Calculated properties

compound  space group  theory  remark  energy of mixing ΔE$_{mix}$ (reference states: ScZr$_{3}$N$_{4}$ and ScHf$_{3}$N$_{4}$, both in space group Pm-3m) [meV/atom]
ordered ScHf$_{2.5}$Zr$_{0.5}$N$_{4}$  I4/mmm  rev-vdW-DF2  doubtful: it includes the strain energy of another functional's geometry  -1.900